First-principles data

Within PBE+D4, the (010) surface of H-LaBO3 (P21/m) (7.7 Å film) (remark: doubtful: it includes the strain energy of another functional's geometry) is found to have a γ$_{surf}$ of 1.2 J/m^2.